{"formula": "Cu2LiAu", "sg": "P4/mmm", "xc": "GGA-PBEsol", "elastic constant C13 [GPa]": 105.1, "elastic constant C33 [GPa]": 177.8, "elastic constant C44 [GPa]": 67.14, "orientationally averaged unscreened plasma frequency [eV]": 7.108, "ab-plane unscreened plasma frequency [eV]": 7.098, "intraband plasma frequency ωp (E ∥ c) [eV]": 7.128}